Relaxed structures from a DFT study of the gas-phase oxidative addition Ir(acac)(CO)2 + GeH4 → IrH(GeH3)(acac)(CO)2; acac: acetylacetonate

They can include metastable forms and fragments. Learned potentials proposed many of the starting structures.

A free molecule (7 C, 1 Ge, 11 H, 1 Ir and 4 O atoms, singlet), relaxed in ωB97X-D3(BJ):
24
pbc="F F F"
Ir 0.205 0.843 1.584
C 0.46 1.23 -2.801
H -0.461 1.822 -2.916
H 1.309 1.926 -2.866
H 0.52 0.492 -3.612
C 0.444 0.59 -1.433
O 0.538 1.4 -0.466
C 0.331 -0.815 -1.336
H 0.248 -1.367 -2.271
C 0.414 -1.575 -0.162
C 0.409 -3.08 -0.249
H 1.284 -3.476 0.288
H 0.417 -3.441 -1.286
H -0.489 -3.457 0.264
O 0.5 -1.13 1.034
C -0.296 2.538 2.139
O -0.633 3.574 2.482
C 2.135 0.939 2.126
O 3.197 0.993 2.516
Ge -2.179 0.491 1.087
H -2.479 -1.021 1.053
H -2.547 1.071 -0.298
H -3.154 1.129 2.1
H -0.174 0.323 3.024
